Formula  Case  Theory  Remark  net Bader charge of the titanium atom in the ground state [e]
fluorinated anatase TiO2 (101) with 5.2 terminal F per nm² plus 5.2 bridging F per nm²  surface Ti atom (bonded to F and 4 O, and to O of the adsorbate; 1.8 Å below the adsorbate-free surface's top heavy atom) beside reacted MoO2Cl2 (turned into Cl2FMoO2 (with F from the slab, on F and Ti)), coverage 0.86 × 10¹⁴ cm⁻²  r2SCAN on r2SCAN+rVV10 geometries  other products may be lower  2.36